Simulation summary

Crystal; Symmetry; Functional; Remark; Energy relative to the composition-weighted average of La4AlSbSe2 and La4AlSbS2 in their P2/m forms [meV atom⁻¹]
La8Al2Sb2SeS3; C2/m; vdW-DF2; doubtful: it includes the strain energy of another functional's geometry; 0.082